Computed values

Pb$_2$BiNbO$_6$ in P4/mmm | AM05 | N(E) within ~0.2 eV of E$_F$ 0.189 states/eV per atom
Al$_2$B$_2$N$_3$P in P$\bar{6}$m2 | rVV10 | min. optical phonon freq. at Γ (imag. as negative) -525.3 1/cm
NiAuAg$_2$In$_2$ in P3m1 | PBE | calculated electronic band gap 0.00 eV
In$_2$GaAlSbAs$_3$ in Cm, uniaxial strain ε = -4.5% along [100] | LDA | calculated electronic band gap 0.00 eV
In$_4$Se$_3$S in P3m1, -0.75% biaxial strain parallel to (0001) | PET-MAD-S 1.6+D3(BJ) (machine-learned potential) | strain-induced change in total energy 0.906 meV/atom | mean biaxial stress (tension positive) -0.692 GPa
TaLiS$_2$ in P6$_3$/mmc | PET-MAD-S 1.6 (machine-learned potential) (remark: without LO-TO splitting) | highest Γ-point phonon frequency 581 1/cm
Ga₂AlBi₃ in I-4m2 | MACE-MPA-0 (machine-learned potential) | ΔE$_f$ 0.03 eV atom⁻¹
full-Heusler Co$_2$FeAl, uniaxial strain ε = +0.5% along [001] | WC (remark: doubtful) | N(E) within ~0.2 eV of E$_F$ 0.266 states/eV per atom | near-E$_F$ spin polarization 65.51 %
Tl$_2$BC$_2$ in I4/mmm | r2SCAN+SOC | mean atomic volume 15.3 Å^3/atom
Re$_{12}$Co$_{12}$Al$_5$ in I$\bar{4}$3m | PBE | maximum atom-resolved spin moment 0.740 μB
CdHg$_4$Se$_5$ in I$\bar{4}$m2 | PBE | ΔE$_f$ -0.28 eV atom⁻¹
HZO in P$\bar{4}$m2 | PET-OMat-S (machine-learned potential) | mean atomic volume 11.4 Å^3/atom